First-principles data

## RhPt$_5$ (space group P$\bar{6}$2m)
DFT-PBEsol results
elastic constant C44: 32.98 GPa
Drude plasma energy (mean over directions): 6.583 eV
Drude plasma energy (along c): 5.880 eV
resistivity times mean free path, ρλ (mean over directions): 4.679 10⁻¹⁶ Ω m²
resistivity times mean free path, ρλ (in the basal plane): 4.368 10⁻¹⁶ Ω m²
resistivity times mean free path, ρλ (along c): 5.454 10⁻¹⁶ Ω m²

## SnCd$_4$S$_4$Te (space group R3m)
PET-OMat-S (machine-learned potential) results
elastic constant C44: 25.13 GPa
Poisson's ratio (Hill average): 0.327
longitudinal speed of sound in a polycrystal: 3.856 km/s
transverse speed of sound in a polycrystal: 1.954 km/s
elastic Debye temperature: 229.1 K

## In$_2$ZnMgSr (space group I$\bar{4}$m2)
MACE-MPA-0 (machine-learned potential) results
elastic constant C44: 16.86 GPa
Poisson's ratio (Hill average): 0.331
longitudinal speed of sound in a polycrystal: 3.238 km/s
transverse speed of sound in a polycrystal: 1.628 km/s
elastic Debye temperature: 181.7 K

## GaCu$_2$Zr (space group Fm$\bar{3}$m)
hybrid DFT (HSE06) results
elastic constant C44: 65.61 GPa
Poisson's ratio (Hill average): 0.345
longitudinal speed of sound in a polycrystal: 4.941 km/s
transverse speed of sound in a polycrystal: 2.405 km/s
elastic Debye temperature: 326.6 K

## CdGeP$_2$ chalcopyrite
PET-OMAD-S (machine-learned potential) results
elastic constant C44: 42.91 GPa
Poisson's ratio (Hill average): 0.299
longitudinal speed of sound in a polycrystal: 5.005 km/s
transverse speed of sound in a polycrystal: 2.679 km/s
elastic Debye temperature: 317.4 K
observed: Debye temperature = 340 K (chalcopyrite, calorimetric, 0 K value, low-temperature specific heat)

## ZrHf$_2$Pb$_3$O$_9$ (space group P3m1)
MACE-MPA-0 (machine-learned potential) results
elastic constant C44: 50.02 GPa
Poisson's ratio (Hill average): 0.299
longitudinal speed of sound in a polycrystal: 4.828 km/s
transverse speed of sound in a polycrystal: 2.586 km/s
elastic Debye temperature: 349.5 K

## InAgTi (space group P6$_3$/mmc)
PET-OMat-S (machine-learned potential) results
elastic constant C44: 30.59 GPa
Poisson's ratio (Hill average): 0.298
longitudinal speed of sound in a polycrystal: 4.256 km/s
transverse speed of sound in a polycrystal: 2.281 km/s
elastic Debye temperature: 283.9 K

## ZrPdAl (space group P63/mmc)
PET-OMat-S (machine-learned potential) results
elastic constant C44: 35.22 GPa
Poisson's ratio (Hill average): 0.387
longitudinal speed of sound in a polycrystal: 4.879 km/s
transverse speed of sound in a polycrystal: 2.094 km/s
elastic Debye temperature: 269.3 K